r²SCAN shifted to the HSE06 gap predicts that Ba3SrN2F2 (Cm) has a long-wavelength index of refraction of 2.18, an ε∞ of 4.76, an index of refraction at 589 nm of 2.39, an optical anisotropy Δn in the long-wavelength limit of 0.032, a refractive-index anisotropy at 589 nm of 0.042 and an optical absorption edge at 1 μm⁻¹ (direct transitions only) of 2.29 eV. r²SCAN+rVV10 gives Rb4CrSe4 (P42/nmc) a volume of 35 Å^3/atom.